Computed values

## monolayer MoS2, one impact of a neutral 25 eV F atom, incidence along the surface normal, impact parameters of 1.44 Å and 1.89 Å with respect to two first-layer S atoms, surface temperature 0 K, depth counted downward from the top host atom
r²SCAN molecular dynamics results
remark: one trajectory, not a mean
instantaneous separation r between the projectile and its nearest neighbour at 0.6 fs: 3.24 angstrom
instantaneous separation r between the projectile and its nearest neighbour at 4.5 fs: 2.69 angstrom
instantaneous separation r between the projectile and its nearest neighbour at 8.4 fs: 2.18 angstrom
instantaneous separation r between the projectile and its nearest neighbour at 12.3 fs: 1.74 angstrom
instantaneous separation r between the projectile and its nearest neighbour at 16.3 fs: 1.45 angstrom
instantaneous separation r between the projectile and its nearest neighbour at 20.8 fs: 1.49 angstrom